DFT results

Crystal, Space group, Case, Method, Atomic volume [A^3/atom]
L12 Pt3Al, -, (110) in-plane biaxial strain of +1.6%, CHGNet 0.3.0 (machine-learned potential), 15
Sc2InAlN4, R3m, -, PET-OMat-S (machine-learned potential), 11